First-principles data

- Ru at the Σ5(001) twist GB in fcc Cu, substituting for Cu, 3.13 solute atoms per nm²: DFT (r2SCAN) shortest Ru-Cu distance 2.63 Å, Bader charge of the Ru solute -0.14 e, expansion normal to the boundary, relative to the clean one 0.03 Å